Calculated properties

When the reaction [C4H7O]* + Mo(cht)(CO)3 → [C4H7O]Mo(cht)(CO)2* + CO (Mo(cht)(CO)3 = tricarbonyl(cycloheptatriene)molybdenum) at a full inhibitor layer of butanal (bound by butanal → C4H7O* + ½ H2; 5.6 per nm²), less one molecule per cell, on clean (100)-oriented TiN surface (lateral cell area 1.78 nm², under 10 Pa of gas) is calculated with transition-state theory on optB88-vdW//r2SCAN+rVV10 (remark: not checked against measurements; a spectator ligand has slipped on or left its metal; from a constrained structure, not a true saddle; with estimated vibrations), the Arrhenius activation energy of the reaction from the adsorbed state at 250 °C is 1.86 eV, the log10[k(250 °C)/s⁻¹] for the adsorbed precursor state reacting is -7.1 and the log10 of the reaction probability at 250 °C is -18.5.
When the reaction O-H* + CoCp(CO)2 → O-Co(CO)2* + CpH (CoCp(CO)2 = dicarbonyl(cyclopentadienyl)cobalt) on non-crystalline Al2O3 with 7.2 surface OH groups per square nanometer (lateral cell area 1.11 nm², under 10 Pa of gas) is calculated with transition-state theory on rev-vdW-DF2//r2SCAN+rVV10 (remark: this method missed its lab check on sticking probabilities; includes a surface proton's move; one patch of a glass that a learned potential made; the slab has a lower form), the Arrhenius activation energy of the reaction from the adsorbed state at 250 °C is 1.31 eV and the log10[k(250 °C)/s⁻¹] for the adsorbed precursor state reacting is 0.2.
We ran transition-state theory on HSE06-D3(BJ)//r2SCAN+rVV10 on the reaction N-H* + SiMe3Cl → N-SiMe3* + HCl (SiMe3Cl = chlorotrimethylsilane) on amorphous Si3N4 with 4.3 NH2 and 4.3 NH per 100 Å² of surface (lateral cell area 1.16 nm², under 10 Pa of gas) (remark: r2SCAN+rVV10 missed its lab check on sticking probabilities; its edge-sharing tetrahedra may be unusually reactive; one patch of a glass that a learned potential made; the slab has a lower form) and found that its Arrhenius activation energy of the reaction from the adsorbed state at 250 °C is 0.92 eV, its log10[k(250 °C)/s⁻¹] for the adsorbed precursor state reacting is 1.5 and its log10 of the reaction probability at 250 °C is -9.2.
We ran transition-state theory on r2SCAN+rVV10 on the reaction SiHCl3 → SiHCl2* + Cl* (opening one of the surface's Si-O bonds) on dried amorphous SiO2, with strained, exposed Si and 1.4 free OH per nm² (1.45 nm² cell, gas at 10 Pa) (remark: this method missed its lab check on sticking probabilities; one patch of a glass that a learned potential made; the slab has a lower form) and found that its Arrhenius activation energy of the reaction from the adsorbed state at 250 °C is 0.34 eV, its base-10 logarithm of the Arrhenius A factor for reaction from the adsorbed precursor state in s⁻¹ at 250 °C is 11.5, its log10[k(250 °C)/s⁻¹] for the adsorbed precursor state reacting is 8.3, its log10 of the reverse rate constant in s⁻¹ at 250 °C is 1.3 and its log10(forward TOF / s⁻¹) at 250 °C, without the back reaction is 1.0.
When the reaction HfCl4 → HfCl3* + Cl* at a full inhibitor layer of p-toluidine (bound by toluidine → C7H8N* + ½ H2; 2.0 per nm²) on clean W(110) (lateral cell area 1.48 nm², under 10 Pa of gas) is calculated with transition-state theory on optB88-vdW//r2SCAN+rVV10 (remark: not checked against measurements; an unconfirmed saddle; with estimated vibrations), the Arrhenius activation energy of the reaction from the adsorbed state at 250 °C is 1.17 eV, the log10[k(250 °C)/s⁻¹] for the adsorbed precursor state reacting is 1.8, the log10 of the reverse rate constant in s⁻¹ at 250 °C is 8.4 and the log10(forward TOF / s⁻¹) at 250 °C, without the back reaction is -0.3.
We ran transition-state theory on ωB97M-V//r2SCAN+rVV10 on the reaction O-H* + Hf(MeCp)2Me(OMe) → O-Hf(MeCp)2(OMe)* + CH4 (Hf(MeCp)2Me(OMe) = methoxo(methyl)bis(methylcyclopentadienyl)hafnium) on non-crystalline HfO2 with 6.7 surface OH groups per square nanometer (lateral cell area 1.19 nm², under 10 Pa of gas) (remark: r2SCAN+rVV10 missed its lab check on sticking probabilities; a lower path may exist; one patch of a glass that a learned potential made; with estimated vibrations) and found that its Arrhenius activation energy of the reaction from the adsorbed state at 250 °C is 1.08 eV, its log10[k(250 °C)/s⁻¹] for the adsorbed precursor state reacting is 0.2, its log10 of the reverse rate constant in s⁻¹ at 250 °C is -9.2 and its log10 of the reaction probability at 250 °C is -4.0.
When the reaction HfCl4 → HfCl3* + Cl* at a full inhibitor layer of 1-octanethiol (bound by OctSH → C8H17S* + ½ H2; 6.1 per nm²) on clean Cu(111) (lateral cell area 1.48 nm², under 10 Pa of gas) is calculated with transition-state theory on optB88-vdW//r2SCAN+rVV10 (remark: not checked against measurements; from a constrained structure, not a true saddle; the inhibitors move aside, over an unknown barrier; with estimated vibrations), the Arrhenius activation energy of the reaction from the adsorbed state at 250 °C is 3.73 eV, the log10[k(250 °C)/s⁻¹] for the adsorbed precursor state reacting is -23.2 and the log10 of the reaction probability at 250 °C is -36.4.
We ran transition-state theory on r2SCAN+rVV10 on the reaction [C5H6O2]H* + MoO2Cl2 → [C5H6O2]MoOCl2(OH)* at a full inhibitor layer of acetylacetone (enol) (bound by Hacac → C5H7O2* + ½ H2; 2.5 per nm²) on clean Ru(0001) (lateral cell area 1.57 nm², under 10 Pa of gas) (remark: not checked against measurements; with estimated vibrations) and found that its Arrhenius activation energy of the reaction from the adsorbed state at 400 °C is 0.01 eV, its base-10 logarithm of the Arrhenius A factor for reaction from the adsorbed precursor state in s⁻¹ at 400 °C is 13.2, its log10[k(400 °C)/s⁻¹] for the adsorbed precursor state reacting is 13.1, its log10 of the reverse rate constant in s⁻¹ at 400 °C is 2.8 and its log10(forward TOF / s⁻¹) at 400 °C, without the back reaction is 4.2.
When the reaction O-H* + Hf(NMe2)4 → O-Hf(NMe2)3* + HNMe2 (Hf(NMe2)4 = tetrakis(dimethylamido)hafnium) at a full inhibitor layer of acetylacetone (enol) (bound by Hacac + OH* → C5H7O2* + H2O; 3.0 per nm²) on monoclinic ZrO2(-111), hydroxylated (4.5 bridging OH per nm²) (lateral cell area 1.33 nm², under 10 Pa of gas) is calculated with transition-state theory on ωB97M-V//r2SCAN+rVV10 (remark: not checked against measurements; a higher saddle may lie on the way; an unconfirmed saddle; with estimated vibrations), the Arrhenius activation energy of the reaction from the adsorbed state at 250 °C is 2.57 eV, the log10[k(250 °C)/s⁻¹] for the adsorbed precursor state reacting is -17.7, the log10 of the reverse rate constant in s⁻¹ at 250 °C is 12.3 and the log10 of the reaction probability at 250 °C is -31.2.
When the reaction O-H* + Hf(NMe2)4 → O-Hf(NMe2)3* + HNMe2 (Hf(NMe2)4 = tetrakis(dimethylamido)hafnium) at a full inhibitor layer of acetic acid (bound by AcOH + OH* → C2H3O2* + H2O; 3.4 per nm²) on amorphous WO3 surface bearing 4.1 OH groups per square nanometer, a model of the native oxide on W metal (lateral cell area 1.46 nm², under 10 Pa of gas) is calculated with transition-state theory on HSE06-D3(BJ)//r2SCAN+rVV10 (remark: not checked against measurements; from a constrained structure, not a true saddle; its electronic state is in doubt; may be too low, as electrons probably enter the slab's coarsely sampled conduction band; one patch of a glass that a learned potential made; the true top may be higher; with estimated vibrations), the Arrhenius activation energy of the reaction from the adsorbed state at 250 °C is 0.81 eV, the log10[k(250 °C)/s⁻¹] for the adsorbed precursor state reacting is 5.7, the log10 of the reverse rate constant in s⁻¹ at 250 °C is 5.8 and the log10 of the reaction probability at 250 °C is -7.3.
We ran transition-state theory on r2SCAN+rVV10 on the reaction aniline → NHPh* + H* (by N-H scission) on clean Co(0001) (lateral cell area 0.84 nm², under 10 Pa of gas) (remark: this method missed its lab check on sticking probabilities) and found that its Arrhenius activation energy of the reaction from the adsorbed state at 250 °C is 0.72 eV, its base-10 logarithm of the Arrhenius A factor for reaction from the adsorbed precursor state in s⁻¹ at 250 °C is 13.1, its log10[k(250 °C)/s⁻¹] for the adsorbed precursor state reacting is 6.2, its log10 of the reverse rate constant in s⁻¹ at 250 °C is 4.5 and its log10 of the reaction probability at 250 °C is 0.0.
When the reaction [C2H5O]* + Mo(CO)6 → [C2H5O]Mo(CO)5* + CO at a full inhibitor layer of ethanol (bound by EtOH → C2H5O* + ½ H2; 5.9 per nm²), less one molecule per cell, on clean Mo(110) (lateral cell area 1.54 nm², under 10 Pa of gas) is calculated with transition-state theory on r2SCAN+rVV10 (remark: not checked against measurements; a structure isn't fully relaxed; an upper limit; from a constrained structure, not a true saddle; other bonds change too; the reference layer relaxed to a lower form; the true top may be higher; with estimated vibrations), the Arrhenius activation energy of the reaction from the adsorbed state at 250 °C is 4.38 eV, the base-10 logarithm of the Arrhenius A factor for reaction from the adsorbed precursor state in s⁻¹ at 250 °C is 13.1, the log10[k(250 °C)/s⁻¹] for the adsorbed precursor state reacting is -29.1 and the log10 of the reaction probability at 250 °C is -13.1.
When the reaction Mo(cht)(CO)3 → Mo(cht)(CO)2* + CO (Mo(cht)(CO)3 = tricarbonyl(cycloheptatriene)molybdenum) on AlN(0001) fully covered by NH2 and NH3 in a 3:1 ratio, one per top Al site (lateral cell area 1.00 nm², under 10 Pa of gas) is calculated with transition-state theory on rev-vdW-DF2//r2SCAN+rVV10 (remark: this method missed its lab check on sticking probabilities; the polar slab has an unscreened field), the Arrhenius activation energy of the reaction from the adsorbed state at 250 °C is 1.76 eV, the log10[k(250 °C)/s⁻¹] for the adsorbed precursor state reacting is -4.2, the log10 of the reverse rate constant in s⁻¹ at 250 °C is 7.4 and the log10 of the reaction probability at 250 °C is -17.2.